DFT results

With DFT-r2SCAN, we obtain for a bromine atom occupying a selenium lattice site (Br(Se)) (site 2 of 2) in La8GeSe4S3 (space group R-3m) (x_Br = 25%) a lattice constant a of 8.519 Å, a c of 21.32 Å, a mean dopant–neighbour distance over the 6 closest atoms of 3.214 Å and a ΔV/V (per-atom volumes) of 0.596 %. With DFT-PBEsol, we obtain for Mg3NiPd2Ga3 (space group P-62m) a theoretical band gap Eg of 0.0 eV. With AM05, we obtain for HfZr6C2N5 (space group Imm2) an electronic DOS in a window of about ±0.4 eV centered on the Fermi energy of 0.276 states/eV per atom. Calculations on a neutral missing zinc atom (V(Zn)) in BaCaZnIn (space group F-43m) (32-site supercell, all Δμ = 0 relative to the elemental phases) with SOGGA (remark: doubtful: it includes the strain energy of another functional's geometry) yield an energy of formation of 0.4 eV. Calculations on the BaIrP(001) surface (space group Cmce) (film 15.4 angstroms in thickness) with DFT-r2SCAN yield a mean distance to the closest neighbouring atom of 2.583 Å, a slab thickness between the outermost nuclei of 14.05 Å and a smallest interatomic separation of 2.159 Å. With DFT-PBEsol, we obtain for Fe5Ni (space group C2/m) (remark: not the ground state) a net magnetic moment μ of 0.4 μB/atom. Calculations on Mn substituting for Sc in MgSc2Si2 (space group P4/mbm) (1 in 12) with DFT-r2SCAN yield a substitutional energy of 2.1 eV. With DFT-PBEsol, we obtain for a nickel atom occupying a zinc lattice site (Ni(Zn)) in ZrTiZn4 (space group F-43m) (substitution level 1/16) (remark: doubtful) a total magnetic moment per cell of 8.351 Bohr magnetons. Calculations on the Mg2Ga(10-10) surface (space group P63/mmc) (film 10.8 angstroms in thickness) with PBEsol+D3(BJ) yield a work function Φ of 3.9 eV. Calculations on neutral niobium on the gold site (Nb(Au)) in Nb2VAu2 (space group I4/mmm) (25-site supercell, all Δμ = 0 relative to the elemental phases) with DFT-HSE06 (remark: doubtful: it includes the strain energy of another functional's geometry) yield an energy of formation of 1.2 eV. With DFT-r2SCAN, we obtain for MnCd6 (space group Cmcm) a crystallographic density Dx of 8.096 g/cm3, a mean distance to the closest neighbouring atom of 2.855 Å, a lattice constant a of 8.355 Å, a length of lattice vector b of 7.302 Å, a c of 9.809 Å and a Cd–neighbour distance averaged over the 11 closest atoms of 3.113 Å. With DFT-r2SCAN, we obtain for Ag4Ni5 (space group C2/m) a V/N of 14 Å³/atom. With rVV10, we obtain for a nanosheet of In3Ga3STe5 (space group Cm) (thickness 1 layer) a formation enthalpy of -0.3 eV/atom. With DFT (LDA), we obtain for a neutral missing tin atom (V(Sn)) (site 5 of 6) in Sn6GeSi5 (space group P3m1) (36-site supercell, all Δμ = 0 relative to the elemental phases) (remark: doubtful: it includes the strain energy of another functional's geometry) an energy of formation of 3.8 eV. With DFT-r2SCAN, we obtain for a neutral V-on-Zr antisite (site 2 of 2) in Hf3Zr4VN8 (space group R-3m) (32-atom cell) a spin polarization near the Fermi level of -8.74 % and a maximum spin magnetic moment on a single atom of 2.055 Bohr magnetons. With N12, we obtain for a hafnium atom occupying a niobium lattice site (Hf(Nb)) in Cr3Si-type Nb3Rh (substitution level 1/24) (remark: doubtful: it includes the strain energy of another functional's geometry) a substitutional energy of -0.2 eV. With DFT-r2SCAN, we obtain for Hf2TaWSi2 (space group Pmn21) a formation enthalpy of -0.7 eV/atom. With DFT-PBEsol, we obtain for Au3TaSe2S2 (space group Cmm2) a V/N of 26 Å³/atom. Calculations on a neutral missing bromine atom (V(Br)) in NbOBrI2 (space group C2) (30-site supercell, all Δμ = 0 relative to the elemental phases) with HSE06+D3(BJ) (remark: doubtful: it includes the strain energy of another functional's geometry) yield an energy of formation of 2.9 eV. Calculations on La2Ti3MnB4 (space group C222) with MACE-MPA-0 (machine-learned potential) yield a V/N of 16 Å³/atom. With MACE-MPA-0 (machine-learned potential), we obtain for a neutral missing niobium atom (V(Nb)) in NbTi2Si3C6 (space group P3m1) (48-site supercell, all Δμ = 0 relative to the elemental phases) an energy of formation of 4.0 eV. With DFT-PBEsol, we obtain for the MnIr4(110) surface (space group I4/m) (film 8.5 angstroms in thickness) (remark: not the ground state) a surface energy of 3.6 J m⁻². With DFT-HSE06, we obtain for the SrMgGaGe2(100) surface (space group I-4m2) (film 6.5 angstroms in thickness) (remark: doubtful: it includes the strain energy of another functional's geometry) a surface energy of 0.8 J m⁻². Calculations on the (001) surface of TiTa5W6 (space group Immm) (20.3 Å film) with EAM (force field) yield a surface energy of 2.3 J m⁻².